Calculated properties

At the r²SCAN level, Y5AgSe8 (I-4) shows a hole conductivity effective mass (directional harmonic mean) of 1.456 m_0. At the r²SCAN level, Sn2Ge3STe4 (C2/m) (remark: doubtful: the gap is so narrow that the bands may be inverted) shows a hole conductivity effective mass (directional harmonic mean) of 0.028 m_0. According to r²SCAN, ScBiS3 (#161) (+2% (0001) biaxial strain, out-of-plane dimension fixed) (remark: doubtful: two programs disagree under PBEsol) has a hole conductivity effective mass (directional harmonic mean) of 1.036 m_0. According to GGA-PBEsol, RbZnInCl6 (#149) (remark: doubtful) has a hole conductivity effective mass (directional harmonic mean) of 2.737 m_0. According to r²SCAN+rVV10, SnC2O4 (C2/c) (-1.5% biaxial strain in the (001) plane, other dimensions held) (remark: doubtful) has a hole conductivity effective mass (directional harmonic mean) of 1.539 m_0. According to GGA-PBEsol, HfTiFe3P2 (#160) has a hole conductivity effective mass (directional harmonic mean) of 0.536 m_0 and an optical transition energy (median) of 2.328 eV. According to SCAN, Sb2SO6 (Ccce) has a hole conductivity effective mass (directional harmonic mean) of 1.066 m_0 and an optical transition energy (median) of 6.457 eV. At the r²SCAN+D3(BJ) level, C6H10N2O4 (#72) (at 2 GPa) shows a hole conductivity effective mass (directional harmonic mean) of 3.843 m_0.